First-principles data

[r2SCAN+U] Ba3FeSb2O9 (C2/m): dNN(Sb–O) = 1.94 Å, dNN(Fe–O) = 2.06 Å, dNN(Ba–O) = 2.86 Å
[r2SCAN+rVV10] RbHgSbCl6 (P312, No. 149): dNN(Sb–Cl) = 2.67 Å, dNN(Hg–Cl) = 2.68 Å, dNN(Rb–Cl) = 3.24 Å
[DFT-r2SCAN] PtSiP (P2_1, No. 4): dNN(Si–P) = 2.27 Å, dNN(Pt–P) = 2.38 Å
[DFT-r2SCAN] La3Ir7Zn2 (R-3m, No. 166): dNN(Ir–Zn) = 2.58 Å, first-neighbor distance r(Ir–Ir) = 2.68 Å, dNN(La–Ir) = 3.11 Å, dNN(La–Zn) = 3.16 Å
[DFT-r2SCAN] Rh2IrS6 (C2/m, No. 12): dNN(Rh–S) = 2.33 Å, dNN(Ir–S) = 2.35 Å
[DFT-r2SCAN] NaMoTeO6 (P-31c, No. 163): dNN(Te–O) = 1.95 Å, dNN(Mo–O) = 1.96 Å, dNN(Na–O) = 2.52 Å
[DFT-r2SCAN] Rb3TcN3 (P2_1/c, No. 14): dNN(Tc–N) = 1.77 Å, dNN(Rb–N) = 2.71 Å
[DFT-r2SCAN] RaZr(AsO4)2 (C2/m, No. 12): dNN(As–O) = 1.66 Å, dNN(Zr–O) = 2.04 Å, dNN(Ra–O) = 2.88 Å
[r2SCAN+rVV10] RbSrPS4 (P21/m): dNN(P–S) = 2.03 Å, dNN(Sr–S) = 2.97 Å, dNN(Rb–S) = 3.41 Å
[r2SCAN+U] Co8O2(TeO6)(AsO4)2 (P2_1/c, No. 14): dNN(As–O) = 1.68 Å, dNN(Te–O) = 1.93 Å, dNN(Co–O) = 1.96 Å
[r2SCAN+rVV10] KPbPu2Cl8 (Pmmm, No. 47): dNN(Pu–Cl) = 2.86 Å, dNN(Pb–Cl) = 2.97 Å, dNN(K–Cl) = 3.08 Å
[DFT-r2SCAN] Y9Mg4Pt (P6_3/mmc, No. 194): dNN(Y–Pt) = 2.83 Å, first-neighbor distance r(Mg–Mg) = 3.05 Å, dNN(Y–Mg) = 3.32 Å